Q: What does PBEsol on rescaled r²SCAN geometries give for argon trapped by the silicon vacancy in titanium disilicide (Cmcm) (the lowest of the inequivalent Si sites) (remark: not checked against measurements; the lowest interstitial has a host atom off its site, which may take a high barrier to reach; the small cell strains the interstitial, raising its energy; includes the vacancy's move to another kind of site)?
A: The common logarithm of the vacancy content per matrix atom that puts half of the Ar in Ar–vacancy complexes at 100 °C is -66.1, the common logarithm of the vacancy content per matrix atom that puts half of the Ar in Ar–vacancy complexes at 400 °C is -36.9 and the common logarithm of the vacancy content per matrix atom that puts half of the Ar in Ar–vacancy complexes at 800 °C is -23.2.

Q: What does RPBE on rescaled r²SCAN geometries give for argon trapped by the ruthenium vacancy in ruthenium monosilicide (Pm$\bar{3}$m) (remark: not checked against measurements; the small cell strains the interstitial, raising its energy)?
A: The common logarithm of the vacancy content per matrix atom that puts half of the Ar in Ar–vacancy complexes at 100 °C is -63.6, the common logarithm of the vacancy content per matrix atom that puts half of the Ar in Ar–vacancy complexes at 400 °C is -34.9 and the common logarithm of the vacancy content per matrix atom that puts half of the Ar in Ar–vacancy complexes at 800 °C is -21.6.

Task: estimate the r2SCAN meta-GGA result for Ar bound to a monovacancy in iridium (Fm$\bar{3}$m) (remark: not checked against measurements; the small cell strains the interstitial, raising its energy).
Answer: common logarithm of the vacancy content per matrix atom that puts half of the Ar in Ar–vacancy complexes at 100 °C -119.9, common logarithm of the vacancy content per matrix atom that puts half of the Ar in Ar–vacancy complexes at 400 °C -66.7 and common logarithm of the vacancy content per matrix atom that puts half of the Ar in Ar–vacancy complexes at 800 °C -42.1

Q: What does PBEsol on rescaled r²SCAN geometries give for argon trapped by the nitrogen vacancy in TiAlN$_2$ (I4$_1$/amd) (remark: not checked against measurements; the small cell strains the interstitial, raising its energy)?
A: The common logarithm of the vacancy content per matrix atom that puts half of the Ar in Ar–vacancy complexes at 100 °C is -75.9, the common logarithm of the vacancy content per matrix atom that puts half of the Ar in Ar–vacancy complexes at 400 °C is -42.1 and the common logarithm of the vacancy content per matrix atom that puts half of the Ar in Ar–vacancy complexes at 800 °C is -26.5.